Simulation summary

| crystal | symmetry | functional | states at the Fermi level per eV per atom of its element (Ti 3d) | states at the Fermi level per eV per atom of its element (Fe 3d) | states at the Fermi level per eV per atom of its element (B 2p) |
|---|---|---|---|---|---|
| orthorhombic B$_{4}$Fe$_{2}$Ti | Immm, No. 71 | r2SCAN | 0.42 | 0.69 | 0.11 |